SOGGA11 gives a neutral Pt vacancy in Co2Pt (Pnma) (24-atom cell) an average DOS within approximately ±0.4 eV of the Fermi level of 1.258 states/eV per atom, a spin polarization around the Fermi energy of -59.28 %, a net μ_spin per cell of 30.88 μ_B and a largest on-site spin moment of 1.827 μ_B.
LDA (VWN) predicts that Hf2Zr2Zn2In5 (Pm) has an average DOS within approximately ±0.4 eV of the Fermi level of 0.471 states/eV per atom.
DFT (PBEsol) predicts that Ta substituting for Yb (3-fold site) in Yb5Cu2Cd (Fmmm) (1 in 20) (remark: doubtful) has an average DOS within approximately ±0.4 eV of the Fermi level of 5.004 states/eV per atom.
r2SCAN+rVV10 predicts that silver replacing platinum (next to 4 Mg and 8 Pt) in MgPt6Bi (P4/mmm) (1 out of 24) has an average DOS within approximately ±0.4 eV of the Fermi level of 0.441 states/eV per atom.
r2SCAN+SOC gives sodium replacing lanthanum in LaCuO3 (R-3c) (1 out of 8) an average DOS within approximately ±0.4 eV of the Fermi level of 0.246 states/eV per atom.
DFT (PBEsol) predicts that a neutral missing phosphorus atom in Y2Ir5P2 (P4/mmm) (cell size N_atoms = 36) has an average DOS within approximately ±0.4 eV of the Fermi level of 0.497 states/eV per atom.
mBEEF gives CaCrMoO6 (Cm) an average DOS within approximately ±0.4 eV of the Fermi level of 0.239 states/eV per atom, a spin polarization around the Fermi energy of 97.25 % and a largest on-site spin moment of 1.701 μ_B.
DFT-LDA gives Mn substituting for Cr (site 2 of 2) in LaCr4Se8 (R-3m) (1 in 8) an average DOS within approximately ±0.4 eV of the Fermi level of 0.492 states/eV per atom, a spin polarization around the Fermi energy of 55.81 %, a net μ_spin per cell of 22.71 μ_B and a largest on-site spin moment of 2.935 μ_B.
DFT (r2SCAN) gives arsenic replacing copper in Cu3Au-type PdCu3 (16.7% As-doped) an average DOS within approximately ±0.4 eV of the Fermi level of 0.350 states/eV per atom.
DFT (PBEsol) gives Ti4MnTe4 (I4/m) an average DOS within approximately ±0.4 eV of the Fermi level of 0.762 states/eV per atom, a spin polarization around the Fermi energy of 7.31 %, a largest on-site spin moment of 2.039 μ_B and a formation energy referenced to the I4/m phases of Ti5Te4 and Mn5Te4 of -41.36 meV/atom.
WC gives SrSi6 (Cmcm) an average DOS within approximately ±0.4 eV of the Fermi level of 0.305 states/eV per atom.
vdW-DF3-opt2 predicts that cobalt replacing ruthenium in Hf2RuSi2 (C2/m) (1 out of 6) has an average DOS within approximately ±0.4 eV of the Fermi level of 0.514 states/eV per atom.